Formula	Symmetry	Case	Theory	Remark	Result	measured
PdAlTe4	#2	-	PBEsol	-	volume 25.0 Å³/atom	-
Ga3NAs2	#156	-	rSCAN	-	calculated band gap 0.00 eV	-
Ca2LaGaN	#123	-	r²SCAN	-	resistivity times mean free path, ρλ (along c) 17.57 10⁻¹⁶ Ω m²	-
In3BP3As	#160	-	SevenNet-0 (machine-learned potential)	without LO-TO splitting	highest zone-center phonon 562 cm-1	-
manganese disilicide	#181	-	HISS	-	calculated band gap 0.00 eV	-
MoFe2ScN	#123	in the MoFe2GaN lattice	mBEEF	-	magnetic moment 0.81 μB/atom	-
carborundum	#156	-	revTPSS	-	formation energy -0.37 eV/atom	SiC (phase not stated): formation enthalpy -15 kcal/mol (298 K)
TiIrP	#216	external pressure of 2 GPa	SevenNet-0 (machine-learned potential)	-	volume 16.2 Å³/atom	-